At the r2SCAN+SOC level, Sn2GeSi in P-4m2, no. 115 shows a computed energy band gap of 0.17 eV.
At the GFN1-xTB (tight binding) level, AlB5N6 in Amm2, no. 38 (remark: doubtful: it relaxed to a cell whose proportions differ from the given one's by over 8%) shows a computed energy band gap of 1.00 eV.